Simulation summary

## low-cristobalite SiO2 (101) facet terminated by single silanols at 4.9/nm², O atom (in Cl2HHfO2; bonded to O and Hf; accepting an H bond from O) of the adsorbed product of the step O-HfCl3* + H2O2 → O-HfCl2(OOH)* + HCl (earlier: HfCl4 binds at O-H and loses Cl as HCl), areal coverage of 0.61 per square nanometer
r2SCAN ΔSCF on r2SCAN+rVV10 geometries results
remark: not checked against measurements; the product may have lower forms
initial-state part of the O 1s shift (relative to O bonded to H and O in gaseous H2O2): 0.48 eV

## hydroxylated m-HfO2(-111) slab with 2.3 singly coordinated and 2.3 bridge-bonded OH groups per nm² of surface, O atom (in C9H17HfN2O3; bonded to H and O, and to Hf of the surface; donating an H bond to O) of the adsorbed product of the step O-Hf(C5H5)(NMe2)2* + O3 → O-Hf(C5H5)(NMe2)(NMeCH2-OOOH)* (earlier: HfCp(NMe2)3 binds at O-H and loses NMe2 as HNMe2), areal coverage of 0.76 per square nanometer
r2SCAN ΔSCF on r2SCAN+rVV10 geometries results
remark: not checked against measurements; the product may have lower forms
initial-state term of ΔE_B(O 1s) relative to O bonded to O in gaseous O3: -1.25 eV

## hydroxylated α-Al2O3(0001), with 15.3 bridging OH per nm², O atom (in a molecule with no bond to the surface; bonded to H and C; accepting an H bond from O, donating an H bond to O) of intact adsorbed hexafluoroacetylacetone (enol), coverage 0.73 per nm²
r2SCAN ΔSCF on r2SCAN+rVV10 geometries results
remark: not checked against measurements; at best metastable, as a reacted form is lower
initial-state part of the O 1s shift (relative to O bonded to H and C in gaseous Hhfac): 0.01 eV

## N-incorporated SiO2 on Si(110), O atom (bonded to 2 Si at 1.62 to 1.66 Å with an angle of 145°; 3.4 Å from the defect's centre; 0.5 Å into the amorphous SiO2 from the interface) at a Si dangling bond (backed by three Si, a centre of the Pb family) (charge 0; spin moment 1 μB; 1.0 Å into the Si from the interface) in a stack
PBEsol ΔSCF on HSE06 geometries results
remark: atoms' shifts narrowly missed their lab check; one small model of the interface
O 1s initial-state shift with respect to the average binding energy in the interior of the amorphous SiO2 without the defect: 0.28 eV
final-state contribution to the O 1s core-level shift relative to the mean line inside defect-free amorphous SiO2: -1.00 eV

## F-covered Si(100)-p(2×1) with all dimers doubly occupied (one F per dimer Si), O atom (in CO; bonded to C) of reacted CO (inserted into a surface Si-Si bond), areal coverage of 0.85 per square nanometer
r2SCAN ΔSCF on r2SCAN+rVV10 geometries results
remark: not checked against measurements; other products may be lower
ΔBE_initial(O 1s) vs. O bonded to C in CO(g): -0.86 eV